Computed values

a 2-atom Mo cluster on θ-TaN(0001), with a full layer of NH in the places of the next N, lowest flat-lying form by DFT-PBEsol (remark: an idealized termination) → shortest Mo-Mo internuclear distance in the cluster 2.36 Å, distance to the nearest surface N atom 1.97 Å, Q_Bader of the cluster 1.44 e, net spin magnetization of the cluster by Hirshfeld partitioning 1.0 μB, cluster adhesion energy referenced to the unrelaxed gas-phase cluster in its supported shape (positive means bound) 4.69 eV